DFT results

HSE06 hybrid DFT run on tetragonal Na₄ThW₄O₁₆ (space group I4₁/a) finished: theoretical energy band gap = 6.21 eV
r2SCAN meta-GGA run on monoclinic Ag₆ZnIn₃ (space group P2₁/m) finished: occupation n_4d per Ag atom = 9.8, occupied Ag 4d band center relative to the Fermi level = -5.19 eV, occupation n_3d per Zn atom = 10, occupied Zn 3d band center relative to the Fermi level = -7.75 eV, occupation n_5s per In atom = 1.3, occupied In 5s band center relative to the Fermi level = -5.80 eV
r²SCAN+U+rVV10 run on FrKMnCl4 (space group P21/m) finished: density of states effective mass for electrons = 0.45 m_0, effective density of states in the conduction band at 300 K = 7.5e+18 per cm³, ΔE to next CB (same spin) = 0.24 eV, valence-band hole effective mass = 2.1 m_0, hole DOS effective mass = 5.0 m_0, effective density of states in the valence band at 300 K = 2.8e+20 per cm³
r2SCAN meta-GGA run on cubic MgZn₄In (space group F4̄3m) finished: atomic volume = 17.0 Å^3/atom
r2SCAN meta-GGA run on BiCdNpO6 (space group P-31c) finished: Bader partial charge averaged over Bi sites = 2.10 e, Bader partial charge averaged over Cd sites = 1.37 e, Bader partial charge averaged over Np sites = 2.90 e, Bader partial charge averaged over O sites = -1.06 e
r2SCAN meta-GGA run on tetragonal Sc₄Rh₃Ir (space group I4/mmm) finished: hyperbolic window width = 0.00 eV, absorptive part ε2 of the interband dielectric function averaged from 800 to 2500 nm = 50
r2SCAN meta-GGA run on monoclinic Ca₃MgAg₃ (space group C2/m) finished: Bader partial charge averaged over Ca sites = 1.34 e, Bader partial charge averaged over Mg sites = 1.18 e, Bader partial charge averaged over Ag sites = -1.74 e
r²SCAN+rVV10 run on monoclinic xenon tetrafluoride (space group P2₁/c) finished: elastic stiffness C11 = 27.5 GPa, elastic stiffness C12 = 15.1 GPa, elastic stiffness C13 = 11.7 GPa, elastic stiffness C22 = 28.7 GPa, elastic stiffness C23 = 15.4 GPa, elastic stiffness C33 = 23.2 GPa
r2SCAN meta-GGA run on tetragonal Au₅InGa (space group P4/mmm) finished: density of states at the Fermi level = 0.30 per eV per atom
r²SCAN+rVV10 run on rhombohedral Sr₄Te₃ (space group R3̄m) finished: Sr–Te nearest-neighbor distance = 3.31 Å
r2SCAN meta-GGA run on tetragonal ThPt₂ (space group I4/mmm) finished: λ_dip (reflectance) = 480 nm, dip reflectivity R_dip = 45 %
r²SCAN+rVV10 run on orthorhombic Sr₄AsS₂ (space group Cmcm) finished: mean Sr Bader volume = 21.6 Å³, mean As Bader volume = 49.6 Å³, mean S Bader volume = 36.2 Å³